Calculated properties

Pb3SnS4 (C2/c) by PET-MAD-S 1.6 (machine-learned potential) -> energy difference ΔE with respect to the C2/m arrangement having 42% dissimilar-atom pairs -0.633 meV/atom